Calculated properties

According to r²SCAN+rVV10, a neutral Mo vacancy (site 1 of 2) in trigonal Ta₂Mo₂S₇Te (P3m1, no. 156) (36 atoms per supercell) has a mean density of states in a window of roughly ±0.4 eV centred on EF of 0.437 states/eV per atom.
At the HSE06 level, a W-on-Ta substitution in trigonal TiSi₃TaC₅ (P3m1, no. 156) (1 of 4 replaced) shows a mean density of states in a window of roughly ±0.4 eV centred on EF of 0.135 states/eV per atom.
According to optB86b-vdW, B2 NiAl (Pm-3m) has a mean density of states in a window of roughly ±0.4 eV centred on EF of 0.439 states/eV per atom.
According to r²SCAN+SOC, a Hf-on-vanadium substitution in orthorhombic Ti₅VC₃ (Cmmm, no. 65) (1 of 4 replaced) has a mean density of states in a window of roughly ±0.4 eV centred on EF of 0.595 states/eV per atom.
At the vdW-DF level, Ti2Al2Hf2C5 (R-3m) (remark: doubtful: the average over energy may be far from the value at the Fermi level itself, and can even change the other way) shows a mean density of states in a window of roughly ±0.4 eV centred on EF of 0.267 states/eV per atom.
At the HSE06 level, an As-on-P substitution (site 2 of 2) in monoclinic Sc₈P₃S₄ (C2/m, no. 12) (1 of 6 replaced) shows a mean density of states in a window of roughly ±0.4 eV centred on EF of 0.322 states/eV per atom.
According to r2SCAN, a neutral Pt vacancy (9-fold site) in monoclinic CaPt₃P (C2/m, no. 12) (30 atoms per supercell) has a mean density of states in a window of roughly ±0.4 eV centred on EF of 0.359 states/eV per atom.
According to HISS, orthorhombic TiV₄Mo (Cmmm, no. 65) has a mean density of states in a window of roughly ±0.4 eV centred on EF of 0.766 states/eV per atom and a formation energy referenced to the Cmmm phases of V₅Mo and Ti₅Mo of 50.17 meV atom⁻¹.
According to WC, an Ag-on-Pt substitution (14-fold site) in tetragonal CaSc₂Pt₃ (P4/mmm, no. 123) (1 of 12 replaced) has a mean density of states in a window of roughly ±0.4 eV centred on EF of 0.534 states/eV per atom.
According to r2SCAN, a neutral W vacancy (next to 8 W) in cubic TiW₇ (Im3̄m, no. 229) (32 atoms per supercell) has a mean density of states in a window of roughly ±0.4 eV centred on EF of 0.562 states/eV per atom.
According to N12, monoclinic YPdAuZn₅ (C2/m, no. 12) has a mean density of states in a window of roughly ±0.4 eV centred on EF of 0.378 states/eV per atom.
According to MS-B86bl, a neutral O interstitial in Cu6SnO8 (Fm-3m) (30-atom cell) has a mean density of states in a window of roughly ±0.4 eV centred on EF of 0.525 states/eV per atom.
According to HSEsol, a Pb-on-Sn substitution in tetragonal cobalt distannide (I4/mcm, no. 140) (1 of 16 replaced) has a mean density of states in a window of roughly ±0.4 eV centred on EF of 0.317 states/eV per atom.
According to HISS, a Hf-on-Pd substitution in trigonal Pd₂In₃ (P3̄m1, no. 164) (1 of 12 replaced) has a mean density of states in a window of roughly ±0.4 eV centred on EF of 0.250 states/eV per atom.
At the TASK level, a Pt-on-Pd substitution in MoSi2-type Ti₂Pd (I4/mmm, no. 139) (20% Pt doping) shows a mean density of states in a window of roughly ±0.4 eV centred on EF of 0.594 states/eV per atom.
According to PBEsol, orthorhombic Ta₃C₂N (Ama2, no. 40) has a mean density of states in a window of roughly ±0.4 eV centred on EF of 0.451 states/eV per atom and a formation energy referenced to the P6̄2m phases of TaN and TaC of -34.94 meV atom⁻¹.